Computed values

When beryllium replacing gallium neighboring a missing arsenic atom in zinc-blende GaAs (charge +2, atom: Be with 3 As at 2.21 Å, part of the defect) is calculated with r2SCAN ΔSCF (remark: such values missed their lab check, which had only other elements; one k-point can split like atoms by about 0.3 eV), the core-level Be 1s binding-energy shift (relative to Be on Ga's site at charge -1) is 1.13 eV.

When interstitial H near the interface of HfO2 on Ge(001) (5.3 Å into the Ge from interface 2, the lower (001) face of Ge against HfO2, bonded to 2 Ge at charge +1, bonded to 1 Ge at charge -1) is calculated with TASK (remark: one site in one model; its depth differs with its charge; the same calculation in HSE06 missed its lab check), the transition level above valence band of Ge (+1/-1) is 0.56 eV.

When a C atom (in C2H6N; bonded to 3 H and N; C-N 1.46 Å) of reacted W(NtBu)2(NMe2)2 (split into C10H24N3W (on Al and N) and C2H6N (on Al)) on AlN(10-10) (clean surface) (coverage 0.59 per nm²) is calculated with HSE06 ΔSCF on r2SCAN+rVV10 geometries (remark: not checked against measurements; other products may be lower), the core-level C 1s binding-energy shift (relative to C bonded to 3 H and N in gaseous W(NtBu)2(NMe2)2) is -1.11 eV.

When carbon replacing oxygen neighboring magnesium replacing hafnium in o-HfO2 in Pca2_1 (charge +4, at a 4-fold site of O, C1 symmetry, local vibrational mode: the highest of 4, mainly a stretch of O-C) is calculated with HSE06 at r2SCAN's lattice (remark: its lab check passed, but had no case like this), the harmonic wavenumber is 1538 cm-1.

When an O atom (neighbours Ga at 1.87 Å (which has 4 O), In at 2.13 Å (4 O), In at 2.28 Å (6 O), In at 2.40 Å (6 O); H at 2.15 Å; 2.15 Å from the defect) at an O vacancy with one H 2.2 Å away (charge -1; as H on metal; the missing O was bonded to 2 In and 2 Ga; the metals nearest to the vacant site are In at 1.5 Å, Zn at 1.7 Å, In at 2.3 Å, Ga at 2.8 Å and Ga at 3.7 Å) in amorphous phase of In-Ga-Zn-O with 4:2:3 cation stoichiometry is calculated with LAK on r2SCAN geometries (remark: such values missed their lab check; a learned potential made the glass; metals trap two of the electrons, and in HSE06 such forms are almost never as stable as charge +1), the quadrupole coupling C_Q of ¹⁷O is 3.20 MHz and the field-gradient asymmetry η is 0.89.

We ran LDA on a (111) superlattice of perovskite BaTiO3 and BaZrO3 (3 and 1 cation planes in turn, stress-free, space group Cm, pseudocubic axes a ≤ b ≤ c) (remark: the same calculation in r2SCAN+rVV10 missed its lab check; functionals give different space groups; the cell is polar, so this may be a frozen ferroelectric's response) and found that its soft-mode frequency along a is 64 cm-1, its soft-mode frequency along b is 64 cm-1, its soft-mode frequency along c is 139 cm-1, its soft-mode share of the ionic permittivity along a is 0.70, its soft-mode share of the ionic permittivity along b is 0.70 and its soft-mode share of the ionic permittivity along c is 0.68.

We ran binary-encounter-Bethe (BEB) theory on G0W0 levels//ωB97X-D3(BJ) on gaseous Zr(SiMe3)Cl3 (name: trichloro(trimethylsilyl)zirconium) (remark: not checked against measurements) and found that its electron-impact ionization rate coefficient (Maxwellian electrons, kT = 2 eV) is 7.3e-16 m³/s, its electron-impact ionization rate coefficient (Maxwellian electrons, kT = 3 eV) is 6.1e-15 m³/s, its electron-impact ionization rate coefficient (Maxwellian electrons, kT = 5 eV) is 4e-14 m³/s and its electron-impact ionization rate coefficient (Maxwellian electrons, kT = 10 eV) is 2.1e-13 m³/s.

When the attack of HF2⁻ in water that breaks the Si-Si bond (SiH2-SiH2) of cyclic SiH2(SiH2)5 (an a-Si cluster model) (3 further explicit waters, etchant at 1 mol/L, associative path) is calculated with ωB97M-V/C-PCM//B3LYP-D4 (remark: this method missed its lab check; no saddle was found, so a constrained structure stands in for it), the Gibbs energy of the second transition state relative to the separated reactants (Si-Si breaks, 25 °C) is 89.8 kJ/mol.